Simulation summary

With r2SCAN+rVV10 with HSE06 band edges, we obtain for a tetragonal LuPO₄ (100)/cubic Si (111) heterostructure a valence band offset of LuPO₄ with respect to Si of -4.82 eV and a conduction band offset of LuPO₄ with respect to Si of 2.36 eV.

Calculations on Fm-3m LiBr(100) on P-3m1 CaZn2P2(10-11) with r2SCAN+rVV10 with HSE06 band edges yield a valence band offset of LiBr with respect to CaZn₂P₂ of -2.87 eV and a conduction band offset of LiBr with respect to CaZn₂P₂ of 1.76 eV.

With r2SCAN+rVV10 with HSE06 band edges, we obtain for Pm-3m CsHgF3(110) on Pnma SnSe(100) a valence band offset of CsHgF₃ with respect to SnSe of -2.07 eV and a conduction band offset of CsHgF₃ with respect to SnSe of -0.718 eV.

With r2SCAN+rVV10 with HSE06 band edges, we obtain for Fm-3m NaCl(100) on R-3m Sr3P2O8(0001) a valence band offset of NaCl with respect to Sr₃P₂O₈ of -0.839 eV and a conduction band offset of NaCl with respect to Sr₃P₂O₈ of -1.69 eV.